DFT results

the gas-phase protolysis Si(CH3)2(OH)2 + H2O → Si(CH3)(OH)3 + CH4
functional: ωB97X-D3(BJ)
length of the first reactant's silicon–carbon bond undergoing reaction: 1.86 Å
Mayer's bond order for the reacting silicon-carbon bond in the first-listed reactant: 1.13
Hirshfeld charge q_Si in reactant 1: 0.48 e
H–O bond length (reacting bond, second reactant): 0.96 Å
Mayer bond order of the reacting H-O bond in the second reactant: 1.00